First-principles data

formula  system  functional  remark  total energy difference with respect to the wurtzite phase [meV per formula unit]
nonpolar layered hexagonal Al$_{0.75}$Sc$_{0.25}$N in which the layers are held flat, calcium substitutes for 12.5% of the cations and 4.17% of the nitrogen sites are left empty to compensate  fully relaxed, single Al$_{30}$Sc$_{12}$Ca$_{6}$N$_{46}$ SQS  r2SCAN+rVV10  not checked against measurements; an electronic state is unsure  84.2
layered hexagonal (held flat) Al0.83Sc0.17N with La on 16.7% of the cation sites  stress-free, one quasi-random Al32Sc8La8N48 cell  HSE06 on r2SCAN+rVV10 geometries  not checked against measurements  210.9